At the PBE+D3(BJ) level, a 2D slab of MoSSe [P-3m1] (3 monolayers) (remark: doubtful) shows a VBM depth below vacuum of 5.31 eV. According to r²SCAN, the (110) surface of Pb4TeSSe2 [P4mm] (12.3 Å film) (remark: doubtful: it includes the strain energy of another functional's geometry) has a γ_surf of 0.15 J m⁻². At the r²SCAN+rVV10 level, Li5Al4 [C2/m] shows an electronic DOS in a window of about ±0.4 eV centered on the Fermi energy of 0.145 states/eV per atom. At the PET-OMat-S (machine-learned potential) level, Pt2SiGe [Pmc21] shows a min. optical phonon freq. at Γ (imag. as negative) of -33.42 1/cm. According to r²SCAN, the (11-20) surface of Al2NP [R3m] (8.6 Å film) (remark: doubtful: it includes the strain energy of another functional's geometry) has a γ_surf of 0.52 J m⁻². At the GGA-PBE level, a (10-10)-oriented anti-CdI2-type Ti2O surface (t_film = 7.7 Å) shows an electronic DOS in a window of about ±0.2 eV centered on the Fermi energy of 1.467 states/eV per atom. At the GGA-PBE level, Hg replacing In in InP (1 of 16 replaced) shows a unit-cell edge length a of 5.955 Å, a mean dopant–neighbour distance over the 4 closest atoms of 2.573 Å and a volumetric strain based on volume per atom of -0.185 %. According to PBE+D3(BJ), Nb2WMoS8 [Cm] has an avg. interlayer spacing of 5.855 Å. According to GGA-PBE, a neutral missing C atom (next to 3 Hf and 3 Ta) in TaNb2HfC3 [R3m] (pure-element reservoirs, 28-atom supercell) has a formation enthalpy of 1.78 eV. According to PBE0, the (001) surface of Ga2Al2SiO8 [C2/m] (22.4 Å film) has a theoretical smallest valence-to-conduction band gap at the same k-point of 4.220 eV. At the MACE-MPA-0 (machine-learned potential) level, TaVH [Cm] shows a bulk elastic modulus of 186 GPa. At the HSE06@PBE level, a (110)-oriented InGaAlP3 surface [C2221] (t_film = 15.9 Å) shows a theoretical smallest valence-to-conduction band gap at the same k-point of 1.646 eV. According to DFT-LDA, Zr substituting for Lu in GeLuScTiO6 [R3] (1 in 4) has a net spin magnetic moment per cell of 0.926 Bohr magnetons and a largest on-site spin moment of 0.159 Bohr magnetons. In the lab, bulk Bi2Te3 (R-3m) shows a smallest direct gap of 0.18 eV. According to HSE06@PBE, a sheet of Bi2Te3 [R-3m] (3 layers) has a theoretical smallest valence-to-conduction band gap at the same k-point of 0.727 eV. According to WC, ordered BaSe1.5S0.5 [Pc] has a formation energy referenced to the C2/c phases of BaSe2 and BaS2 of 13.97 meV per atom. According to PET-OMat-S (machine-learned potential), a (11-20)-oriented MnBi surface [P63/mmc] (t_film = 6.3 Å) has a γ_surf of 0.76 J m⁻².